aqueous hydrolysis of the Si-N bond of Si(NH₂)₃-N(SiH₃)₂ (Si3N4 cluster model) assisted by ethylenediamine (EDA), extra explicit waters: 3, etchant: 1 M, mechanism: associative; PBE0-D3(BJ)/SMD//B3LYP-D4 (remark: this method missed its lab check; probably overstates the barrier, as another protonated group would leave first; ωB97M-V's Si-N barriers are far below those from measured etch rates); Gibbs energy barrier at 25 °C (largest rise from the reactants or any minimum reached first, even off the path) 79.9 kJ/mol; log10 of the Eyring rate per bond in s⁻¹ (25 °C, 1 mol/L of etchant) -1.2
wet-etch step in which aqueous F⁻ together with NH₄⁺ breaks the Ge-Si bond of GeH₂(SiH₃)-SiH₃ (cluster model for SiGe), 3 additional explicit water molecules, 1 M preassociated etchant, direct pathway without adduct formation; ωB97M-V/C-PCM//B3LYP-D4 (remark: this method missed its lab check; ωB97M-V's barriers for Ge and SiGe are far above those from measured etch rates); Gibbs energy barrier at 25 °C (largest rise from the reactants or any minimum reached first) 172.3 kJ/mol; log10 of the Eyring rate per bond in s⁻¹ (25 °C, 1 mol/L of preassociated etchant) -17.4
the aqueous cleavage of the Ge-Si bond of Ge(OSiH3)2(SiH3)-SiH3 (a cluster model of SiGe under its native oxide) by OH⁻, 3 further explicit waters, etchant at 1 mol/L, an alternative to the lowest path found, associative path; LC-ωPBE-D3(BJ)/SMD//B3LYP-D4 (remark: this method missed its lab check; ωB97M-V's barriers for Ge and SiGe are far above those from measured etch rates); Gibbs energy barrier at 25 °C (largest rise from the reactants or any minimum reached first) 81.7 kJ/mol
the aqueous cleavage of the Si-N bond of SiH2(NH2)-NHSiH3 (a cluster model of hydrogen-rich nitride or polysilazane) by F⁻, 3 further explicit waters, etchant at 1 mol/L, an alternative to the lowest path found, associative path; r2SCAN-D4/SMD//B3LYP-D4 (remark: this method missed its lab check; rough, as a constrained structure stands in for a saddle; ωB97M-V's Si-N barriers are far below those from measured etch rates); Gibbs energy barrier at 25 °C (largest rise from the reactants or any minimum reached first) 62.4 kJ/mol
wet-etch step in which aqueous F⁻ breaks the Ge-Sn bond of the GeSn cluster model GeH₃-SnH₃, adduct-free direct pathway, 1 M etchant, 3 added explicit waters; DLPNO-CCSD(T)/CBS//B3LYP-D4 plus ωB97M-V/SMD solvation (remark: this method missed its lab check); Gibbs energy barrier at 25 °C (largest rise from the reactants or any minimum reached first) 161.1 kJ/mol; log10 of the Eyring rate per bond in s⁻¹ (25 °C, 1 mol/L of etchant) -15.4
aqueous cleavage of the Si-Si bond of SiH-Si under the dimer of a nine-atom cage cut from Si(100) and capped with H (a cluster model of silicon) by water, 3 additional explicit water molecules, pure water, direct pathway without an adduct; PBE0-D3(BJ)/SMD//B3LYP-D4 (remark: this method missed its lab check); Gibbs energy barrier at 25 °C (largest rise from the reactants or any minimum reached first) 127.3 kJ/mol; log10 of the Eyring rate per bond in s⁻¹ (25 °C, in pure water) -9.5
aqueous B-O scission with H₃PO₄ as the etching species (B(OH)₂-OB(OH)₂ cluster for B₂O₃), extra explicit waters: 3, etchant: 1 M, mechanism: associative; LC-ωPBE-D3(BJ)/SMD//B3LYP-D4 (remark: this method missed its lab check); Gibbs energy barrier at 25 °C (largest rise from the reactants or any minimum reached first) 49.2 kJ/mol; log10 of the Eyring rate per bond in s⁻¹ (25 °C, 1 mol/L of etchant) 4.2
aqueous reaction Zn(OH)(H₂O)₂-OGa(OH)₂(H₂O) + H₃PO₄ (Zn-O scission, cluster model of In, Ga, Zn or Sn oxide, e.g. IGZO, ITO), 1 M etchant, 3 more waters treated explicitly, bond from the metal to the incoming group forms first; PBE0-D3(BJ)/SMD//B3LYP-D4 (remark: this method missed its lab check; the metal has fewer neighbors than in many solids, so may react far more easily than its film; the metal may hold too few waters; ωB97M-V's barriers on metals are below measured ones; forms with a further bridge, which can be much lower, were left out); Gibbs energy barrier at 25 °C (largest rise from the reactants or any minimum reached first) 11.9 kJ/mol; log10 of the Eyring rate per bond in s⁻¹ (25 °C, 1 mol/L of etchant) 10.7
Ge–H bond rupture by F⁻(aq) in the Ge model cluster GeH(GeH₃)(OH)–H, extra explicit waters: 3, etchant: 1 M, mechanism: associative; PBE0-D3(BJ)/SMD//B3LYP-D4 (remark: this method missed its lab check; rough, as its top isn't a saddle; ωB97M-V's barriers for Ge and SiGe are far above those from measured etch rates); Gibbs energy barrier at 25 °C (largest rise from the reactants or any minimum reached first) 144.0 kJ/mol; log10 of the Eyring rate per bond in s⁻¹ (25 °C, 1 mol/L of etchant) -12.4
Si-Ge bond oxidation by H₂O₂ + H₃O⁺ (aqueous, SiH₂(GeH₃)-GeH₃ cluster as a model for SiGe), extra explicit H2O: 3, etchant: 1 M and preassociated, oxidation: single-step; ωB97M-V/C-PCM//B3LYP-D4 (remark: this method missed its lab check; ωB97M-V's barriers for Ge and SiGe are far above those from measured etch rates); Gibbs energy barrier at 25 °C (largest rise from the reactants or any minimum reached first) 137.3 kJ/mol; log10 of the Eyring rate per bond in s⁻¹ (25 °C, 1 mol/L of preassociated etchant) -11.3
Ge–H bond oxidation in GeH₃-H by aqueous H₂O₂, oxidation in a single elementary step, 1 molar etchant, 3 more waters included explicitly; DLPNO-CCSD(T)/CBS//B3LYP-D4 plus ωB97M-V/SMD solvation (remark: this method missed its lab check; B3LYP-D4 and ωB97M-V disagree, so the saddle may be misplaced; ωB97M-V's barriers for Ge and SiGe are far above those from measured etch rates); Gibbs energy barrier at 25 °C (largest rise from the reactants or any minimum reached first) 139.3 kJ/mol; log10 of the Eyring rate per bond in s⁻¹ (25 °C, 1 mol/L of etchant) -11.6
the aqueous cleavage of the Si-Ge bond of SiH3-GeH3 (a cluster model of SiGe) by HF2⁻, 3 further explicit waters, etchant at 1 mol/L, associative path; ωB97M-V/SMD//B3LYP-D4 (remark: this method missed its lab check; ωB97M-V's barriers for Ge and SiGe are far above those from measured etch rates); Gibbs energy barrier at 25 °C (largest rise from the reactants or any minimum reached first) 79.5 kJ/mol; log10 of the Eyring rate per bond in s⁻¹ (25 °C, 1 mol/L of etchant) -1.1; log10 of the second-order Eyring rate constant per bond in L mol⁻¹ s⁻¹ (25 °C, dilute limit) -1.1
aqueous hydrolysis of [GeF₄-F]⁻ at its Ge–F bond with the help of HF, extra explicit waters: 3, etchant: 1 M, mechanism: associative; LC-ωPBE-D3(BJ)/SMD//B3LYP-D4 (remark: this method missed its lab check); Gibbs energy barrier at 25 °C (largest rise from the reactants or any minimum reached first) 62.5 kJ/mol; log10 of the Eyring rate per bond in s⁻¹ (25 °C, 1 mol/L of etchant) 1.8
the aqueous cleavage of the Si-N bond of Si(NH2)2F-NHSiH3 (a cluster model of silicon nitride) by HF2⁻, 1 further explicit water, etchant at 1 mol/L, associative path; r2SCAN-D4/SMD//B3LYP-D4 (remark: this method missed its lab check; probably overstates the barrier, as another protonated group would leave first; with so few waters the separated reactants lie too high, so the etchant seems too reactive; ωB97M-V's Si-N barriers are far below those from measured etch rates); Gibbs energy barrier at 25 °C (largest rise from the reactants or any minimum reached first) 46.5 kJ/mol; log10 of the Eyring rate per bond in s⁻¹ (25 °C, 1 mol/L of etchant) 4.6
the aqueous cleavage of the Zr-O bond of ZrF3-OZr(OH)3 (a cluster model of ZrO2) by H3PO4, 3 further explicit waters, etchant at 1 mol/L, a second alternative to the lowest path found, a path on which the metal first binds the new group; r2SCAN-D4/SMD//B3LYP-D4 (remark: this method missed its lab check; the metal has fewer neighbors than in many solids, so may react far more easily than its film; the metal may hold too few waters; ωB97M-V's barriers on metals are below measured ones; forms with a further bridge, which can be much lower, were left out); Gibbs energy barrier at 25 °C (largest rise from the reactants or any minimum reached first) 60.0 kJ/mol
H₃PO₄-mediated Si–O bond scission in aqueous Si(OH)₃-OZr(OH)₃ (a molecular model of zirconium silicate), extra explicit waters: 3, etchant: 1 M, mechanism: associative; ωB97M-V/C-PCM//B3LYP-D4 (remark: this method missed its lab check; the metal has fewer neighbors than in many solids, so may react far more easily than its film; the metal may hold too few waters; forms with a further bridge, which can be much lower, were left out); Gibbs energy barrier at 25 °C (largest rise from the reactants or any minimum reached first) 69.3 kJ/mol; log10 of the Eyring rate per bond in s⁻¹ (25 °C, 1 mol/L of etchant) 0.7